* AlGeO3 (P-31m, No. 162), under 2.5 GPa pressure: HSE06 hybrid DFT calculated energy gap 5.26 eV
* Hf3Ge3N8 (R-3m, No. 166): PBE0 calculated energy gap 3.20 eV